an optimally tuned hybrid with spin-orbit coupling gives BaCu2S2 (I4/mmm, no. 139) a calculated band gap of 1.58 eV. In experiments on BaCu2S2 (α, Pnma), the band gap is 2.3 eV.